The Cu$_{Zn}$–V$_{Zn}$ center in B4 zinc oxide (charge -1, spin 1, about Cs symmetry, nucleus: Zn with 4 O at 1.96 to 2.01 Å, 3.28 Å from the atom with the most spin, mean of 2 alike) was studied in r²SCAN on HSE06 geometries, where its ⁶⁷Zn electric quadrupole coupling e²qQ/h equals 6.02 MHz and its integrated spin magnetization in the atom's Voronoi volume equals 0.003 electrons.